Simulation summary

We ran DD-r²SCAN + one-dimensional multiphonon theory with HSE06 coupling on a defect pair of calcium incorporated on the gallium sublattice and a gallium vacancy in wurtzite GaN (spin-polarized, total moment 2 μB at charge state +2 and 1 μB at charge state +1) (remark: the same atoms are lower as another defect; the carrier changes its orbital on the way; such values missed their lab check badly, and real capture can be far faster) and found that its σp (direct multiphonon, 300 K, q = +1) is 5.2e-17 cm².
We ran rev-vdW-DF2//r²SCAN+rVV10 on the reaction 1/2 H2(g) → H(surface) on H-covered Ru(10-10) at a coverage of 13.1 H atoms/nm², starting from the clean surface (in-plane supercell area: 0.92 nm2) (remark: r2SCAN+rVV10 missed its lab check; r2SCAN+rVV10's magnetism here may be an artefact) and found that its mean differential reaction energy over the range from zero to this coverage is -0.54 eV and its mean ΔE_rxn from 8.7 nm⁻² up to this coverage is -0.46 eV.
When a defect pair of boron incorporated on the magnesium sublattice and boron incorporated on the magnesium sublattice in rock-salt MgO (charge -1, spin 1/2, about C2v symmetry, nucleus: Mg with 6 O at 2.03 to 2.18 Å, 2.67 Å from the atom with the most spin, mean of 4 alike) is calculated with r²SCAN on HSE06 geometries (remark: the isotropic part lacks core polarization), the isotropic hyperfine constant a(²⁵Mg) is 1.01 MHz and the axial component b of the ²⁵Mg hyperfine tensor (A∥ = A_iso + 2b) is 0.10 MHz.
When SiH2I2 adsorbed on Si-terminated MnP-type RhSi(011) (axes b < a < c) precovered with 4.4 CH2CHCH2 per nm² (periodic surface cell of 1.58 square nanometres) is calculated with rev-vdW-DF2, the Bader net charge Q_ads is 0.04 e, the ΔΦ_ads is -0.05 eV and the highest harmonic vibrational frequency of the adsorbate is 2196 cm⁻¹.
We ran LC-ωPBE-D3(BJ)/SMD//B3LYP-D4 on the oxidation of Si(SiH3)3-SiH3 (a cluster analogue of silicon) at its Si-Si linkage by H2O2 plus HCl in aqueous media (1 mol dm⁻³ preassociated etchant, 3 further water molecules treated explicitly, oxidation in one elementary step) (remark: this method missed its lab check) and found that its effective activation Gibbs energy at 25 °C (maximum rise above the lowest preceding minimum, reactants included) is 144.7 kJ mol⁻¹ and its log₁₀(k_TST/s⁻¹) per bond (25 °C, [preassociated etchant] = 1 M) is -12.6.
When the aqueous cleavage of the Si-N bond of Si(CH3)(NH2)2-NHSiH3 (a cluster model of SiCN) by F⁻ with NH4⁺ (3 further explicit waters, etchant at 1 mol/L, its parts already together, associative path) is calculated with PBE0-D3(BJ)/SMD//B3LYP-D4 (remark: this method missed its lab check), the ΔG(separated reactants → reactant complex) at 25 °C is 8.4 kJ mol⁻¹, the activation free energy from the separated reactants to the first transition state (Si–F bond formation) at 25 °C is 42.9 kJ mol⁻¹, the ΔG for forming the first intermediate, an adduct, from the separate reactants at 25 °C is -6.1 kJ mol⁻¹, the G(INT2, adduct) − G(separated reactants) at 25 °C is 52.6 kJ mol⁻¹, the Gibbs energy ΔG of transition state 3 (hydrogen transfer step) with respect to infinitely separated reactants at 25 °C is 47.7 kJ mol⁻¹ and the Gibbs free energy of the third intermediate (adduct) relative to the separated reactants at 25 °C is 26.8 kJ mol⁻¹.
When Ta segregated to the coincidence interface between Ru(0001) and N-terminated wurtzite AlN(000-1) (area per solute 0.76 nm², supercell with 4:3 surface cells, rotation angle 30°, in-plane strains in AlN of 0.5% and 0.5%) is calculated with RPBE (remark: not checked against measurements; an idealized interface, with no sites tried inside the AlN), the E_seg at the most favorable segregation site, relative to a substitutional site in bulk Ru (negative if bound) is -1.29 eV.
When Ag_1 on Au(111) is calculated with r²SCAN+rVV10 (remark: this method missed its lab check on metal adatoms), the Eb of the adatom relative to the free atom (negative = bound) is -2.534 eV.
We ran rev-vdW-DF2 on solid Ti(C9H15N2)(C5H5)Cl2 (C9H15N2 has SMILES CC(C)c1cc(C(C)C)[n-]n1) (P21/c molecular crystal with 12 formula units in the primitive unit cell) and found that its mean Ti-Cl bond length is 2.297 Å, its mean Ti-N bond length is 2.019 Å, its mean Ti-C bond length is 2.366 Å, its intermolecular d_min(C···C) is 3.15 Å, its minimum intermolecular Cl–H distance is 2.68 Å and its minimum intermolecular C–H distance is 2.76 Å.
When the etch reaction SnF4(s) + 2 NH3(g) → SnF4(NH3)2(g) of SnF4 (bulk) (I4/mmm) is calculated with HSE06-D3(BJ)//r²SCAN+rVV10 (remark: only r2SCAN+rVV10 has a lab check's verdict), the net reaction energy per atom removed is -0.61 eV.
We ran HSE06 on r²SCAN geometries on 4H-SiC (space group P6₃mc) in which Mn replaces 6.25% of the Si atoms (3.0×10²¹ cm⁻³) (periodically repeated neutral dopants, k site coordinated by 4 C, r2SCAN lattice constants of the pristine host, site symmetry 3m, no SOC) (remark: not checked against measurements; another form is close in energy, and other methods may prefer it) and found that its calculated mean energy of the third-lowest majority-spin Mn d level in the gap (above the valence band edge) is 2.40 eV, its calculated bottom of the third-lowest majority-spin Mn d level in the gap (above the valence band edge) is 2.36 eV, its calculated top of the third-lowest majority-spin Mn d level in the gap (above the valence band edge) is 2.54 eV, its filling of the third-lowest majority-spin Mn d level in the gap is 0.0 % and its share on Mn of the third-lowest majority-spin Mn d level in the gap is 39 %.
When an interstitial gallium atom in hexagonal GeO2 (in the lowest-energy configuration along its migration path) is calculated with PBEsol (remark: a rival form or path lies close; not checked against measurements), the ΔV_rel (q = +3, EF = EV) is 1.5 Å3 and the V_rel (q = +3, EF = CBM) is 16.4 Å3.
We ran r2SCAN on an ordered alloy with Be on 1 of 8 In sites in InP (F-43m) (neutral In7BeP8 cell of symmetry F-43m, in tension along [111], other stresses relaxed) and found that its length of the most stretched Be–P bond at 10% tensile strain is 2.884 Å, its length of the most stretched Be–P bond at 12.5% tensile strain is 3.253 Å, its length of the most stretched Be–P bond at 15% tensile strain is 3.482 Å, its length of the most stretched Be–P bond at 17.5% tensile strain is 3.672 Å, its length of the most stretched Be–P bond at 18.9% tensile strain is 3.783 Å and its length of the most stretched Be–P bond at 19.5% tensile strain is 3.838 Å.
We ran r²SCAN+rVV10 on the reaction Si-H* + Si(NMe2)4 → Si-Si(NMe2)3* + HNMe2 (ligand exchange on a hydrogen-ended surface) on dimerized silicon (100)-(2×1) with one Si–H bond per dimer atom (computational cell spanning 1.18 nm^2) and found that its shift in the cell's dipole toward the vacuum after the step and purge of any gaseous product, referenced to the pre-step surface is 0.37 e Å.
We ran ωB97M-V/SMD//B3LYP-D4 on the first transition state in the aqueous cleavage of the Si-O bond of SiH2(SiH3)-OH (a cluster model of silicon) by water (helped by H3PO4) (3 further explicit waters, etchant at 1 mol/L, associative path; at this point: Si-O forms and H transfer) and found that its Si–O(leaving group) Wiberg bond index is 0.49, its central Si atomic charge (IAO) is 0.80 e, its net atomic charge of the leaving O from IAO population analysis is -0.76 e and its WBI of the forming Si–O bond is 0.27.
We ran r²SCAN+rVV10 on the etch step (*N)2(*NH)Si(OH) + HF(g) + H2O(g) → (*N)(*NH)SiF(OH) + *NH + H2O(g) (HF breaking the Si-N back bond (to *N), with H2O as the proton's relay) on β-Si3N4(0001) with a mixed termination of 6.0 OH nm⁻² and 6.0 NH nm⁻² (lateral cell size: 1.50 nm²) (remark: not checked against measurements; the surface is metastable, as it has a lower form) and found that its energy of co-adsorption of both molecules prior to reaction (exothermic negative) is -1.31 eV, its net energy change from isolated reactants to isolated products is -0.15 eV, its reaction energy E_rxn (separated reactants to separated products, best of the sites sampled) is -0.35 eV and its reaction energy from separated reactants to adsorbed products is -0.69 eV.